DFT results

## gas-phase dissociative ionization e⁻ + In(O)Me → InMe⁺ + O + 2 e⁻
CCSD(T)//ωB97X-D3(BJ) results
remark: not checked against measurements
0 K thermochemical threshold energy: 10.87 eV

## gas-phase dissociative ionization e⁻ + V(O)Me2 → VMe2⁺ (rearranged) + O + 2 e⁻
B2GP-PLYP-D3(BJ)//ωB97X-D3(BJ) results
remark: not checked against measurements
0 K thermochemical threshold energy: 13.25 eV

## the gas-phase dissociative electron attachment e⁻ + MoOF4 → MoF4 + O⁻
B2GP-PLYP-D3(BJ)//ωB97X-D3(BJ) results
remark: not checked against measurements
0 K thermochemical threshold energy: 4.75 eV

## the gas-phase dissociative electron attachment e⁻ + SeI2 → SeI + I⁻
PBE0-D3(BJ)//ωB97X-D3(BJ) results
remark: not checked against measurements
0 K thermochemical threshold energy: -1.40 eV

## the gas-phase dissociative ionization e⁻ + SiI(NMe2) → Si(NMe2)⁺ + I + 2 e⁻
ωB97M-V//ωB97X-D3(BJ) results
remark: not checked against measurements
0 K thermochemical threshold energy: 9.25 eV

## RuO2⁺ + F + 2e⁻ channel in electron ionization of gaseous RuO2F
ωB97M-V//ωB97X-D3(BJ) results
remark: not checked against measurements
0 K thermochemical threshold energy: 13.93 eV

## the gas-phase dissociative ionization e⁻ + MoFCl4 → MoCl4 + F⁺ + 2 e⁻
B2GP-PLYP-D3(BJ)//ωB97X-D3(BJ) results
remark: not checked against measurements
0 K thermochemical threshold energy: 20.75 eV

## gas-phase DEA channel TiCl3(NCO) + e⁻ → TiCl3 + NCO⁻
B2GP-PLYP-D3(BJ)//ωB97X-D3(BJ) results
remark: not checked against measurements
0 K thermochemical threshold energy: 0.71 eV

## the gas-phase dissociative electron attachment e⁻ + As(iPr)Cl2 → As(iPr)Cl⁻ + Cl
r²SCAN-D4//ωB97X-D3(BJ) results
remark: not checked against measurements
0 K thermochemical threshold energy: 2.11 eV

## formation of the WO⁺/Br⁻ ion pair in electron collisions with free WOBr molecules
B2GP-PLYP-D3(BJ)//ωB97X-D3(BJ) results
remark: not checked against measurements
0 K thermochemical threshold energy: 8.53 eV

## gas-phase dissociative ionization e⁻ + As(vinyl)2 → As(vinyl)⁺ + C2H3 + 2 e⁻
B2GP-PLYP-D3(BJ)//ωB97X-D3(BJ) results
remark: not checked against measurements
0 K thermochemical threshold energy: 11.23 eV

## reaction InFCl2(g) + e⁻ → InFCl(g) + Cl⁻(g)
CCSD(T)//ωB97X-D3(BJ) results
remark: not checked against measurements
0 K thermochemical threshold energy: 0.13 eV

## the gas-phase dissociative electron attachment e⁻ + GeF4(NMe3) → GeF4⁻ + NMe3
ωB97M-V//ωB97X-D3(BJ) results
remark: not checked against measurements
0 K thermochemical threshold energy: -0.50 eV

## the gas-phase ion-pair formation e⁻ + CCl2Br2 → CClBr2⁺ + Cl⁻ + e⁻
r²SCAN-D4//ωB97X-D3(BJ) results
remark: not checked against measurements
0 K thermochemical threshold energy: 7.01 eV

## the gas-phase dissociative ionization e⁻ + Ni(vtms)(CO)2 → Ni(vtms)(CO)⁺ (rearranged) + CO + 2 e⁻, vtms: vinyltrimethylsilane
PBE0-D3(BJ)//ωB97X-D3(BJ) results
remark: not checked against measurements; the double hybrid and the other functionals disagree
0 K thermochemical threshold energy: 8.15 eV

## gas-phase DEA channel (CH2SiH3)2 + e⁻ → SiH3CH2CH2 + SiH3⁻, parent molecule: 1,4-disilabutane
CCSD(T)//ωB97X-D3(BJ) results
remark: not checked against measurements
0 K thermochemical threshold energy: 2.13 eV

## Ir(CO)2⁺ + F + 2e⁻ channel in electron ionization of gaseous IrF(CO)2
CCSD(T)//ωB97X-D3(BJ) results
remark: not checked against measurements; a ground state's spin is unsure
0 K thermochemical threshold energy: 13.17 eV

## Hf⁺ + H + 2e⁻ channel of gas-phase HfH electron ionization
B2GP-PLYP-D3(BJ)//ωB97X-D3(BJ) results
remark: not checked against measurements; includes a large, rough spin-orbit shift; an atom's spin-orbit lowering may be too small
0 K thermochemical threshold energy: 9.14 eV

## gas-phase dissociative ionization e⁻ + EtCpH → C5H5⁺ (SMILES [C]1=CC=CC1) + C2H5 + 2 e⁻, parent molecule: 1-ethylcyclopentadiene
r²SCAN-D4//ωB97X-D3(BJ) results
remark: a ground state's spin is unsure
0 K thermochemical threshold energy: 12.57 eV

## the gas-phase ion-pair formation e⁻ + CoCl2(NHMe2) → CoCl(NHMe2)⁺ + Cl⁻ + e⁻
r²SCAN-D4//ωB97X-D3(BJ) results
remark: not checked against measurements
0 K thermochemical threshold energy: 7.37 eV

## reaction Nb(O)H3(g) + e⁻ → NbH3(g) + O⁻(g)
CCSD(T)//ωB97X-D3(BJ) results
remark: not checked against measurements; some of this molecule's thresholds have a large triples correction; a structure keeps a stray imaginary mode
0 K thermochemical threshold energy: 6.79 eV

## the gas-phase dissociative electron attachment e⁻ + HfCp(NMe2) → Hf(NMe2) + Cp⁻
ωB97M-V//ωB97X-D3(BJ) results
remark: not checked against measurements; spin-contaminated
0 K thermochemical threshold energy: 2.40 eV

## the gas-phase dissociative electron attachment e⁻ + GeMe3(NEt2) → GeMe2(NEt2)⁻ + CH3
ωB97M-V//ωB97X-D3(BJ) results
remark: not checked against measurements
0 K thermochemical threshold energy: 1.94 eV

## gas-phase dissociative ionization e⁻ + AlMe2(OMe) → AlMe(OMe)⁺ + CH3 + 2 e⁻
r²SCAN-D4//ωB97X-D3(BJ) results
remark: not checked against measurements
0 K thermochemical threshold energy: 9.77 eV